Calculated properties

monoclinic Bi3SbSeTe5 (Pm, no. 6), +0.5% biaxial strain in the (001) plane
functional: r²SCAN+D3(BJ)
volume: 33.6 Å³/atom

trigonal Mg3N2 (P-3m1, no. 164)
functional: TM
volume: 11.4 Å³/atom